Simulation summary

Within PBEsol, Zr4TaC4 in I4/m is found to have a softest optical mode frequency at q = 0 (negative if unstable) of 140.5 1/cm.

Within r2SCAN, Mn3Fe2Co in Cmm2 (remark: doubtful: it relaxed to a cell whose proportions differ from the given one's by over 8%) is found to have a softest optical mode frequency at q = 0 (negative if unstable) of -29.57 1/cm.

Al3 Rh1 S6 in R3̄ was studied in PBEsol, where its softest optical mode frequency at q = 0 (negative if unstable) equals 143.1 1/cm.

Within rVV10, Cu2SnBr6 in R-3 is found to have a softest optical mode frequency at q = 0 (negative if unstable) of 46.21 1/cm.

N1 Sc2 in R3̄m was studied in PBEsol, where its softest optical mode frequency at q = 0 (negative if unstable) equals 51.68 1/cm.

Within PBEsol, Ca2PdCuAl4 in Amm2 is found to have a softest optical mode frequency at q = 0 (negative if unstable) of 111.7 1/cm.

Ag1 Bi1 Cl6 Cs2 in I4/m was studied in PBEsol, where its softest optical mode frequency at q = 0 (negative if unstable) equals 15.36 1/cm.

As5 Bi1 Y6 in C2/m was studied in MACE-MPA-0 (machine-learned potential), where its softest optical mode frequency at q = 0 (negative if unstable) equals 73.84 1/cm.

Within PBEsol, Au1 Ca2 Pt1 in P2₁/m is found to have a softest optical mode frequency at q = 0 (negative if unstable) of 48.15 1/cm.

Within PBEsol, As1 P1 Sr2 Zn1 in Cmc2₁ is found to have a softest optical mode frequency at q = 0 (negative if unstable) of 76.37 1/cm.

Within PET-OMAD-S (machine-learned potential), Au1 C2 Ti4 Zn1 in P6̄m2 is found to have a softest optical mode frequency at q = 0 (negative if unstable) of 61.54 1/cm.

Within PET-OMat-S (machine-learned potential), Ni3 Sn2 Zr2 in R3m is found to have a softest optical mode frequency at q = 0 (negative if unstable) of 91.97 1/cm.